First-principles data

Crystal	Space group	System	Functional	Remark	Result
reaction Pt(CH3)2(cod)(g) + (CH3)3CNH2(g) → Pt(s) + CH3C(CH2)NH2(g) + 11/2 C2H4(g)	-	cod: 1,5-cyclooctadiene	RPBE//rev-vdW-DF2	this method missed its lab check, putting depositions too far uphill	electronic energy change of the reaction, ΔE 2.41 eV; ΔG_rxn (200 °C, each gas at 1 bar) -1.71 eV; ΔG_rxn (300 °C, each gas at 1 bar) -2.49 eV; ΔG_rxn (400 °C, each gas at 1 bar) -3.25 eV
orthorhombic Hf0.5Zr0.5O2(100) on amorphous SiO2	-	Zr atom (bonded to 6 O at 2.02 to 2.52 Å and 1 F at 2.12 Å; bonded to the added F; 1.4 Å into the orthorhombic Hf0.5Zr0.5O2 from the interface) at an O vacancy with added F (charge +1; 0.4 Å into the orthorhombic Hf0.5Zr0.5O2 from the interface) in a stack	PBEsol ΔSCF on HSE06 geometries	atoms' shifts narrowly missed their lab check; one small model of the interface; the alloy is an ordered stand-in	ΔBE Zr 3d vs. the mean reference line in pristine orthorhombic Hf0.5Zr0.5O2 0.68 eV; initial-state part of the Zr 3d shift relative to the mean line inside the orthorhombic Hf0.5Zr0.5O2 without the defect 0.57 eV; final-state part of the Zr 3d CLS vs. the mean line in the interior of defect-free o-Hf0.5Zr0.5O2 0.11 eV
tetragonal (P42/nmc) HfO2 co-doped with 6.25 at.% Ba and 6.25 at.% W (cation basis)	-	stress-free, one quasi-random Hf28Ba2W2O64 cell	PBEsol	not checked against measurements; the tetragonal cell is distorted, and is tetragonal only on average	orientationally averaged ε∞ 5.23
α-cristobalite SiO2(101) with 4.9 single silanols per nm²	-	reaction O-In(acac)2* + H2O → O-In(OH)(acac)* + Hacac (co-reactant's ligand exchange; following O-H* + In(acac)3 → O-In(acac)2* + Hacac; the grafted In is bonded to one O and one OH of the surface), 1.63 nm² cell	HSE06-D3(BJ)//r2SCAN+rVV10	r2SCAN+rVV10 missed its lab check on barriers; a higher saddle may lie on the way; a lower path may exist; the path ends above the lowest product, and the step's own rise may be far lower	overall kinetic barrier (largest E_later − E_earlier over all pairs of states, counting desorption) 2.21 eV
alpha-quartz GeO2	-	N atom occupying an O lattice site complexed with H at an interstitial site, charge +1, C1 symmetry, local vibrational mode: the 2nd highest of 3, a bend or wag of H across its bond to N	r2SCAN	-	mode kinetic energy fraction on the defect H 0.85; mode kinetic energy fraction on the defect N 0.14; angle between the c axis and the displacement of the defect H atom 53 degrees
Zn/Hf co-substituted wurtzite GaN with cation-site fractions of 8.33% Zn and 8.33% Hf	-	(0001) film at 0% biaxial strain, one quasi-random Ga40Zn4Hf4N48 cell, lowest unconstrained path found for polarization reversal in 48 formula units	LDA	not checked against measurements	ferroelectric switching barrier 104.1 meV per formula unit
cleavage of the Sc–N bond by HCl in water for the Sc(OH)2(H2O)-NHSc(OH)2(H2O) cluster model of ScN	-	3 further explicit waters, etchant at 1 mol/L, its parts already together, a path on which the metal first binds the new group	ωB97M-V/C-PCM//B3LYP-D4	this method missed its lab check; the change with temperature is unreliable; the metal has fewer neighbors than in many solids, so may react far more easily than its film; the metal may hold too few waters; ωB97M-V's barriers on metals are below measured ones; forms with a further bridge, which can be much lower, were left out	log10 k (Eyring, per bond, k in s⁻¹, 80 °C, 1 M preassociated etchant) 1.2
nitrided SiO2 film on a 4H-SiC(11-20) substrate	-	Si atom (bonded to 4 C at 1.88 to 1.90 Å; 4.2 Å from the defect's centre; 6.8 Å into the 4H-SiC from the other interface) at interstitial H (charge +1; 7.3 Å into the 4H-SiC from the interface) in a stack	HSE06	one small model of the interface	IAO-derived net atomic charge q(Si) in the ground state 1.06 e
ZnO:Lu (P6_3mc, N_Lu = 5.9×10²⁰ cm⁻³, substitutional on 1.39% of the Zn sublattice)	-	periodic array of neutral dopants, at the undoped r2SCAN lattice, no spin-orbit coupling	TASK on r2SCAN geometries	not checked against measurements	zone-folding-corrected Fermi velocity ratio vF(doped)/vF(undoped band) 1; unfolded spectral weight at the Fermi wave vector kF 99 %; Lu-projected weight of the band at EF 0.7 %; wavefunction weight of the undoped band on the replaced atom at kF 0.7 %
amorphous In-Ga oxide (In:Ga = 1:2)	-	O atom (bonded to 1 In and 3 Ga; 3.11 Å from the defect) at interstitial H (charge -1; as a hydroxyl; nearest metals Ga at 2.5 Å, Ga at 2.6 Å, In at 2.8 Å, In at 3.0 Å and In at 3.1 Å)	r2SCAN	not checked against measurements; a learned potential made the glass; metals trap two of the electrons, and in HSE06 such forms are almost never as stable as charge +1; includes a lasting rearrangement of the glass; without the cell's charged background, about 0.2 eV higher per unit of positive charge; with the core hole its sign may differ	initial-state O 1s core-level shift (CLS) from the mean O binding energy in the defect-free film 0.04 eV; initial-state ΔBE(O 1s) vs. the same atom without the defect 0.10 eV
cleavage of the Si-Si linkage in the Si:C cluster model SiF3-SiH2CH3 by aqueous OH⁻	-	3 further explicit waters, etchant at 1 mol/L, associative path	LC-ωPBE-D3(BJ)/SMD//B3LYP-D4	this method missed its lab check	Gibbs activation energy ΔG‡ of TS1 measured from the separate reactants (2 H transfers with formation of the Si-O bond, 25 °C) 41.1 kJ mol⁻¹; ΔG of the first intermediate (adduct) vs. separated reactants at 25 °C -59.7 kJ mol⁻¹; G(TS2) − G(separated reactants) for the Si–Si bond-breaking step at 25 °C 55.8 kJ mol⁻¹; G(INT2) − G(separated reactants) at 25 °C (bond broken, new group on the center) 41.0 kJ mol⁻¹; G_rel of the 3rd TS (2 H transfers, T = 25 °C, separated reactants as reference) 44.5 kJ mol⁻¹; free energy of the product complex with respect to the isolated reactants at 25 °C -163.5 kJ mol⁻¹
AlN(0001) surface with 3/4 of the topmost Al atoms terminated by OH and the remaining 1/4 by H2O	-	C atom (in C2H3O2; bonded to 2 O and C) of reacted acetic acid (split into C2H3O2 (on Al) and H (on O)), coverage 1.00 per nm²	r2SCAN ΔSCF on r2SCAN+rVV10 geometries	not checked against measurements; the slab has an unscreened polarization field; the surface is metastable, as it has a lower form; other products may be lower; less sure, as electrons probably drifted into a level that the hole pulls down	C 1s binding energy shift relative to C bonded to 2 O and C in gas-phase AcOH -1.26 eV; relaxation contribution to the C 1s chemical shift, referenced to carbon bonded to 2 O and one C in the free AcOH molecule -1.72 eV
amorphous In-Ga-Zn oxide (In:Ga:Zn = 2:1:3)	-	O atom (bonded to 2 Ga and 2 Zn; to 1 In, 1 Ga and 1 Zn without the defect; 2.92 Å from the defect) at an O vacancy (charge +2; the missing O was bonded to 1 Ga and 2 Zn; nearest metals Zn at 2.0 Å, Ga at 2.4 Å, Zn at 2.7 Å, Zn at 2.8 Å and Ga at 3.3 Å)	r2SCAN	such values missed their lab check; a learned potential made the glass; includes a lasting rearrangement of the glass; the sign means little, as η is near 1	¹⁷O C_Q 2.53 MHz; asymmetry parameter of the nuclear quadrupole interaction 0.94
2H-MoS2	P63/mmc, #194	C atom occupying a S lattice site, 2H polytype, at the measured lattice, charge -1, C3v symmetry	HSE06	-	mean separation of the defect's carbon atom from 3 neighbouring molybdenum atoms 2.039 Å
CoSi2	Fm-3m, #225	Cl randomly substituted for Co, 12.1 per 100 lattice sites, or 36% of the Co sites	r2SCAN on PBEsol geometries	the lattice partly rebuilt itself on relaxing; a cell changed shape, which a film might not allow; not fully relaxed	estimated relative weight of Co states in the Fermi-level PDOS 62 %; estimated relative weight of Si states in the Fermi-level PDOS 34 %; estimated relative weight of Cl states in the Fermi-level PDOS 5 %
bare Co(0001)	-	surface Co atom (bonded to 9 Co, and to O of the adsorbate; 0.1 Å above the adsorbate-free surface's top heavy atom; one of 4 alike) beside the adsorbed product of the step O2 → O* + O* (O2 dissociates at its O-O bond), coverage 1.19 per nm²	r2SCAN on r2SCAN+rVV10 geometries	the product may have lower forms	Bader effective charge of cobalt in the ground state 0.28 e; q_Bader(Co) with the core hole (hole charge included) 0.12 e; Co local magnetic moment (spin part, ground state) 1.91 μ_B; spin moment on the cobalt atom in the core-hole final state 0.58 μ_B
InGaZnO4	P2/m, #10	vanadium atom occupying a Ga lattice site, Ga and Zn ordered in rows, charge 0, spin 1, about Cs symmetry, nucleus: V with 5 O at 1.89 to 2.14 Å, part of the defect and with the most spin	HSE06	transition-metal guests' couplings missed their lab check; the orbital term is left out, and may be large	isotropic hyperfine constant a_iso of vanadium-51 -122 MHz; ⁵¹V anisotropic hyperfine coupling constant b (A∥ = A_iso + 2b) 34.4 MHz
0.25 ML O(fcc)/Ir(111)-(2×2)	-	surface O atom (bonded to Ir, and to Si of the adsorbate; 0.8 Å above the adsorbate-free surface's top heavy atom) beside reacted SiMe2Cl2 (split into C2H6ClSi (on Ir and O) and Cl (on Ir)), coverage 0.98 per nm²	RPBE ΔSCF on r2SCAN+rVV10 geometries	its lab check passed, but had no case like this; other products may be lower	O 1s binding energy (referenced to the Fermi level, calibrated to one measured line) 529.58 eV
GaP:C (F-43m, N_C = 3.9×10²⁰ cm⁻³, 1.56% of P sites)	-	periodic array of neutral dopants, at the undoped r2SCAN lattice, no spin-orbit coupling	r2SCAN	not checked against measurements	number of mobile holes per impurity atom 1
GaN in the flat-layer P6_3/mmc-type hexagonal structure (planarity imposed), with Mg on 16.7% and Si on 16.7% of cation sites	-	clamped to the wurtzite phase's (0001) plane at 0% biaxial strain, one quasi-random Ga32Mg8Si8N48 cell	r2SCAN+rVV10	-	effective coordination number of Ga 3.2; mean Ga bond length 1.856 Å; effective coordination number of Mg 3.7; mean Mg bond length 1.980 Å; effective coordination number of Si 3.4; mean Si bond length 1.724 Å
MgO	Fm-3m	N on O's site next to N on O's site, charge +2, spin 1, about D2h symmetry	PBEsol on HSE06 geometries	such values missed their lab check; not corrected for spin contamination; values under 150 MHz may be the supercell's	DSS 20036 MHz; absolute value of the rhombic ZFS parameter E (spin-spin part) 26 MHz
bond scission of adsorbed CH2CNHCH that gives CH2CNHC* and H* on nickel (111)	-	-	rev-vdW-DF2	-	d(C–H) at the transition state for the bond being cleaved 1.74 Å; magnitude of the imaginary vibrational wavenumber at the saddle point, slab kept rigid 722 1/cm; net Bader charge of the adsorbate at the transition state -0.66 e; zero-point energy correction to the forward activation energy -0.14 eV
amorphous ternary oxide containing indium and zinc in a mole ratio of 1 to 1	-	O atom (bonded to 2 In and 2 Zn; 3.64 Å from the defect) at interstitial H (charge -1; as a hydroxyl; nearest metals Zn at 2.3 Å, In at 2.5 Å, Zn at 2.5 Å, Zn at 2.7 Å and In at 3.0 Å)	r2SCAN	not checked against measurements; a learned potential made the glass; it may ionize in a larger cell; metals trap two of the electrons, and in HSE06 such forms are almost never as stable as charge +1; includes a lasting rearrangement of the glass; without the cell's charged background, about 0.2 eV higher per unit of positive charge; with the core hole its sign may differ	initial-state O 1s core-level shift (CLS) from the mean O binding energy in the defect-free film -0.11 eV; initial-state ΔBE(O 1s) vs. the same atom without the defect 0.15 eV
amorphous ternary oxide containing gallium and zinc in a mole ratio of 2 to 1	-	O atom (bonded to 2 Ga and 1 Zn at 1.84 to 2.09 Å), defect-free, quenched sample 4	LAK on r2SCAN geometries	such values missed their lab check; a learned potential made the glass	¹⁷O C_Q 5.38 MHz
4H-SiC	P63mc	Ge on Si's site next to vanadium (V, which isn't a vacancy) on Si's site, 4H polytype, charge 0, spin 1/2, on the hexagonal site of Si and the quasi-cubic site of Si, about Cs symmetry, nucleus: Si with 4 C at 1.87 to 1.89 Å, 3.05 Å from the atom with the most spin, mean of 2 alike	r2SCAN on HSE06 geometries	the isotropic part lacks core polarization	isotropic hyperfine constant a(²⁹Si) -33.5 MHz; ²⁹Si anisotropic hyperfine parameter b (with A∥ = a + 2b) -1.62 MHz
amorphous ternary oxide containing indium and zinc in a mole ratio of 1 to 2	-	Zn atom (bonded to 5 O at 1.95 to 2.45 Å), defect-free, quenched sample 6	r2SCAN with semicore states	such values missed their lab check; a learned potential made the glass	⁶⁷Zn C_Q -24.3 MHz
a-InGaZnO (In:Ga:Zn = 3:2:1)	-	O atom (bonded to 3 In and 1 Zn; 2.85 Å from the defect) at an O vacancy (charge +2; the missing O was bonded to 1 In, 1 Ga and 1 Zn; nearest metals In at 2.2 Å, Ga at 2.5 Å, Zn at 2.7 Å, Zn at 2.7 Å and In at 3.5 Å)	LAK on r2SCAN geometries	such values missed their lab check; a learned potential made the glass	¹⁷O C_Q 2.96 MHz
diffusion of scandium in bulk ruthenium	-	-	r2SCAN	this method missed its lab check	migration energy of the Sc–vacancy pair on Ru sites 2.33 eV
reduction [Cu(C2H4NO2)(H2O)3]⁺ + e⁻ = [Cu(C2H4NO2)(H2O)] + 2 H2O in aqueous solution	-	ligand, in any protonation state: acetohydroxamate	PBE0-D3(BJ)/SMD//B3LYP-D4 with no outer waters and a literature proton hydration energy	the same calculation in ωB97M-V/SMD missed its lab check; the method's mean absolute error on like measurements is 0.38 V	E° vs SHE -0.01 V
V_O near the GeO2/Ge(001) interface	-	4.1 Å into the amorphous GeO2 from interface 1, at a site bonded to 2 Ge, Fermi level at the VBM of Ge, against O2 molecules	HSE06	one site in one model; not checked against measurements	ΔEf, charge state 0 3.15 eV
IrCl(CO)3 on Al/Ir-terminated IrAl(110) with 3.9 preadsorbed C2H5 per nm²	-	1.02 nm² cell	RPBE//rev-vdW-DF2	the same calculation in rev-vdW-DF2 missed its lab check on clean surfaces	adsorbate binding energy (negative = attractive) -0.24 eV
rutile (TiO2)	-	Mo atom occupying a Ti lattice site, charge -1, spin 3/2, about D2h symmetry, nucleus: Mo with 6 O at 2.05 to 2.06 Å, part of the defect and with the most spin	r2SCAN on HSE06 geometries	-	local spin population from Voronoi analysis 2.012 electrons